Simulation summary

When LaAgTc2O6 in #51 is calculated with r2SCAN, the theoretical density is 7.37 g/cm³ and the cohesive energy (E_coh) is 5.62 eV/atom. We ran r2SCAN+U on GdCdAlTiO6 in #7 and found that its theoretical density is 6.82 g/cm³ and its signed distance to the hull of all other phases (positive above) is 17 meV atom⁻¹. When BaLaMnFeO6 in #216 is calculated with r2SCAN, the theoretical density is 6.72 g/cm³, the signed distance to the hull of all other phases (positive above) is 39 meV atom⁻¹ and the cohesive energy (E_coh) is 5.76 eV/atom. When NaMg3AlS5 in #8 is calculated with r2SCAN+rVV10, the theoretical density is 2.69 g/cm³, the signed distance to the hull of all other phases (positive above) is 53 meV atom⁻¹ and the cohesive energy (E_coh) is 4.10 eV/atom. When CaMn2Cl6 in #12 is calculated with r2SCAN+rVV10, the theoretical density is 2.78 g/cm³, the signed distance to the hull of all other phases (positive above) is 19 meV atom⁻¹ and the cohesive energy (E_coh) is 3.92 eV/atom. When LiCoNi3Si3 in #146 is calculated with PBE, the theoretical density is 6.13 g/cm³, the signed distance to the hull of all other phases (positive above) is -8 meV atom⁻¹, the cohesive energy (E_coh) is 4.86 eV/atom and the electronic density of states at the Fermi level N(E_F) is 0.24 per eV per atom. We ran r2SCAN on Sr6N3H2I in #164 and found that its theoretical density is 4.35 g/cm³, its signed distance to the hull of all other phases (positive above) is 11 meV atom⁻¹ and its cohesive energy (E_coh) is 3.52 eV/atom. When Lu2SnTe4 in #62 is calculated with r2SCAN+rVV10, the theoretical density is 7.26 g/cm³, the signed distance to the hull of all other phases (positive above) is 39 meV atom⁻¹ and the cohesive energy (E_coh) is 4.39 eV/atom.